First-principles data

tetragonal BaAu2S2 (I41/amd, tetragonal), (001) slab, outermost layer half a layer of BaS2, subsurface 2 Au
functional: r2SCAN+rVV10
E − E_VBM of occupied surface states: 0.25 eV
direction-averaged surface stress (tensile positive): 0.3 N/m